Calculated properties

Calculations on the (010) surface of InGa3P2As2 (Cm) (8.0 Å film) with HSE06@PBE yield a calculated band gap of 1.8 eV.

With r²SCAN, we obtain for La$_6$CoZn$_2$ (P$\bar{6}$2m) a cell length a of 8.788 Å and a lattice parameter c of 3.814 Å.

Calculations on Zn substituting for Al (next to 6 Al, 5 Pt and 2 Rh) in RhPt3Al4 (R3) (1 in 16) with vdW-DF-cx yield a mean density of states in a window of roughly ±0.4 eV centred on E$_F$ of 0.422 states/eV per atom.

Calculations on a (100)-oriented InGa$_2$Al$_2$P$_5$ surface (I$\bar{4}$m2) (3.9 Å thick) with LDA yield a calculated band gap of 1.7 eV.

With SG4, we obtain for Sn at the Hg position in CdHgZnS$_3$ (P2$_1$) (1-in-6 replacement) (remark: doubtful: it includes the strain energy of another functional's geometry) a substitution energy of 0.3 eV.

Calculations on a neutral Te vacancy (6-fold site) in Bi$_2$Sb$_2$Se$_3$Te$_3$ (C2/m) (30-atom supercell) with r²SCAN+D3(BJ) yield a mean radial shift ⟨Δr⟩ of the defect's first neighbours (negative if inward) of -0.153 Å and a largest atomic shift in the host crystal of 0.154 Å.

With LDA, we obtain for Y$_2$CuGe$_6$ (Amm2) a mean density of states in a window of roughly ±0.2 eV centred on E$_F$ of 0.224 states/eV per atom.

Calculations on the (110) surface of MgY2F8 (C2/m) (11.0 Å film) with rVV10 yield an electron affinity χ of 2.0 eV.

With SCAN+rVV10, we obtain for a neutral Ni-on-Zn antisite defect in ordered Mg$_{0.5}$Zn$_{0.5}$Ni$_2$ (F$\bar{4}$3m) (24-atom supercell) a mean density of states in a window of roughly ±0.4 eV centred on E$_F$ of 0.986 states/eV per atom.

With PET-OMAD-S (machine-learned potential), we obtain for ordered Cu$_4$Si$_{0.5}$Ge$_{0.5}$ (P4/m) a bulk modulus B of 137 GPa.

Calculations on a (100)-oriented IrGe surface (Pnma) (8.3 Å thick) with HSE06 yield a mean density of states in a window of roughly ±0.2 eV centred on E$_F$ of 0.444 states/eV per atom.

With N12, we obtain for a (001)-oriented V$_3$WCr surface (C2/m) (5.8 Å thick) (remark: doubtful: it includes the strain energy of another functional's geometry) a specific surface energy of 3.3 J/m^2.

Calculations on CuSbSF2 (Cmcm) with vdW-DF-cx (remark: doubtful: it relaxed to a cell whose proportions differ from the given one's by over 8%) yield a harmonic average of the effective mass of holes over crystal directions of 2.977 mₑ.

With r²SCAN, we obtain for a neutral Hg-on-Cd antisite defect (site 2 of 5) in Cd$_5$HgS$_3$Se$_3$ (Cm) (36-atom supercell, elemental reference states) a formation energy of 1.2 eV.

With HISS+SOC, we obtain for a (110)-oriented IrPtSi surface (F$\bar{4}$3m) (9.9 Å thick) a vacuum work function of 5.2 eV.

With PBEsol, we obtain for Mg$_5$In$_6$Al (Immm) a bulk modulus B of 46 GPa.

With revPBE0, we obtain for In5GaSe3S3 (P3m1) a calculated largest energy gap near the Fermi level of 1.996 eV and a calculated energy gap between occupied and unoccupied states of 1.996 eV.

With HISS, we obtain for a (110) film of MgMnRhPt (about 9 Å thick, with Li for the outermost Mg) a net magnetization of 1.4 μB per atom.

Calculations on a (11$\bar{2}$0)-oriented CsHgBiF$_6$ surface (P312) (9.4 Å thick) with PBEsol yield an ionisation energy of 6.5 eV.

With HSE06, we obtain for a (110)-oriented Ir$_2$Co$_3$ surface (I4/mmm) (5.6 Å thick) (remark: doubtful: it includes the strain energy of another functional's geometry) a specific surface energy of 2.5 J/m^2.

With PBEsol, we obtain for a (001)-oriented Ti$_2$Te surface (I4/mmm) (13.1 Å thick) a specific surface energy of 2.4 J/m^2.

With r²SCAN, we obtain for a (001)-oriented LiBaGaP$_2$ surface (C2/m) (8.3 Å thick) a specific surface energy of 0.5 J/m^2.

With r²SCAN, we obtain for Cu at the Zn position (site 5 of 6) in Cd$_2$Zn$_6$S$_5$Te$_3$ (P3m1) (1-in-18 replacement) a calculated energy gap between occupied and unoccupied states of 0.000 eV.

With HSE06, we obtain for a neutral Al vacancy (12-fold site) in TaNbCo$_3$Al$_3$ (P4mm) (32-atom supercell) a mean density of states in a window of roughly ±0.4 eV centred on E$_F$ of 0.417 states/eV per atom, a spin polarization around the Fermi energy of -2.86 %, a net magnetic moment of the simulation cell (spin only) of 18.76 μB and a largest local magnetic moment (spin contribution) of 1.960 μB.